## the reaction CHCHCCH(O)CH2CH2CC* + O* → CCHCCH(O)CH2CH2CC* + OH* on Ir(100)
RPBE//rev-vdW-DF2 results
energy barrier measured from the isolated adsorbed reactants: 0.89 eV